Computed values

At the r²SCAN level, SrMn₃Al₉ in C2/m, no. 12 shows a net spin moment of 0.00 μB per atom.

At the r2SCAN+rVV10 level, Tl2P2S6 in Immm shows a net spin moment of 0.00 μB per atom.

At the r2SCAN+rVV10 level, NaIn₅S₈ in F-43m, no. 216 shows a net spin moment of 0.00 μB per atom.

At the r2SCAN+rVV10 level, Hg3ZnSe4 in I-42m shows a net spin moment of 0.00 μB per atom.

At the HSEsol level, CuAu-I GaAlAs₂ shows a net spin moment of 0.00 μB per atom.

According to HSE, brownmillerite Sr₂In₂O₅ has a net spin moment of 0.00 μB per atom.

At the r²SCAN level, Ho3RuC4 in C2/m (remark: 4f moments left out) shows a net spin moment of 0.00 μB per atom.

According to r²SCAN, Hf₄SiN₃ in P6₃/mmc, no. 194 has a net spin moment of 0.00 μB per atom.